DFT results

[DFT (r2SCAN)] Ti3SiC2 in P63/mmc, point defect Sc_Ti, the lowest of the inequivalent sites: Bader charge on Sc = 1.59 e, magnetic moment on the Sc atom = 0 μB, V_rel = 5.6 Å³, minimum Sc-C distance = 2.21 angstrom, minimum Sc-Si distance = 2.74 angstrom
[r²SCAN+rVV10] one Sc atom on a perfect, vacancy-free 1T-HfSe2 ML sheet (freestanding), where it lands: Bader charge of Sc = 1.57 e, shortest Sc-Se distance = 2.48 angstrom, shortest Sc-Hf distance = 3.48 angstrom
[DFT (r2SCAN)] Ta5N6 in P63/mcm, point defect Sc_i: Bader charge on Sc = 1.80 e, magnetic moment on the Sc atom = 0 μB, V_rel = 7.4 Å³, minimum Sc-N distance = 2.18 angstrom
[r²SCAN+rVV10] lone scandium atom on a free-standing one-layer h-BN membrane with a 21.8° pentagon/heptagon tilt grain boundary of the N-N bonded type, where it lands from below: Bader charge of Sc = 0.69 e, site-projected moment of Sc (Hirshfeld scheme) = 0.98 μB, M_tot = 1 μB, shortest Sc-N distance = 2.34 angstrom, shortest Sc-B distance = 2.38 angstrom
[DFT (r2SCAN)] Ru2Al3 in I4/mmm, Sc diffusing by the vacancy mechanism, on Al's site, paired with a vacancy of Al: Q_Bader(Sc), lowest-energy state = 1.46 e, magnetic moment of the scandium atom in the minimum-energy configuration = 0 μB, ΔV_rel (ground state) = -0.3 Å³, shortest Sc-Ru distance in the lowest-energy state = 2.58 angstrom, shortest Sc-Al distance in the lowest-energy state = 2.74 angstrom
[DFT (r2SCAN)] interstitial Sc atom in amorphous hydrogenated silicon nitride, a-SiN:H, containing 20 at.% H, charge +1, mean over cells' lowest sites (remark: the glass is a bond-switching model; the guest binds to a flaw of the glass in some cells): Bader charge of Sc = 1.98 e, M_tot = 0.0 μB